First-principles data

Q: What does r²SCAN give for an O atom (bonded to 2 In and 1 Zn; to 2 In and 1 Ga without the defect; 2.59 Å from the defect) at an O vacancy holding one H (charge -1; as H on metal; the missing O was bonded to 2 In and 1 Ga; nearest metals Zn at 1.7 Å, In at 2.0 Å, In at 2.5 Å, Zn at 3.0 Å and Ga at 3.5 Å) in amorphous InGaZnO4 quenched at 270 K/ps (remark: not checked against measurements; a learned potential made the glass; it may ionize in a larger cell; metals trap two of the electrons, and in HSE06 such forms are almost never as stable as charge +1; without the cell's charged background, about 0.2 eV higher per unit of positive charge; with the core hole its sign may differ)?
A: The initial-state chemical shift of the O 1s binding energy from its mean in the defect-free film is -0.49 eV and the initial-state O 1s core-level binding energy shift relative to the same atom in the defect-free structure is -0.70 eV.

Q: What does r²SCAN give for an O atom (bonded to 2 Ga and 1 Zn; to 3 Ga and 1 Zn without the defect; 2.46 Å from the defect) at an O vacancy holding one H (charge -1; as H on metal; the missing O was bonded to 2 Ga and 1 Zn; nearest metals Ga at 1.8 Å, Zn at 2.0 Å, Ga at 2.4 Å, Zn at 2.5 Å and Zn at 3.1 Å) in amorphous In-Ga-Zn oxide (In:Ga:Zn = 1:3:6) (remark: not checked against measurements; a learned potential made the glass; it may ionize in a larger cell; metals trap two of the electrons, and in HSE06 such forms are almost never as stable as charge +1; without the cell's charged background, about 0.2 eV higher per unit of positive charge; with the core hole its sign may differ)?
A: The initial-state chemical shift of the O 1s binding energy from its mean in the defect-free film is 0.10 eV and the initial-state O 1s core-level binding energy shift relative to the same atom in the defect-free structure is 0.00 eV.